Simulation summary

When monoclinic AlY2N (#12) is calculated with r2SCAN, the unit cell dimension a is 6.073 Å, the b is 3.505 Å, the unit-cell edge length c is 7.842 Å, the crystal density is 4.505 g/cm3, the mean nearest-neighbour distance is 2.618 Å and the Al–neighbour distance averaged over the 12 closest atoms is 3.334 Å.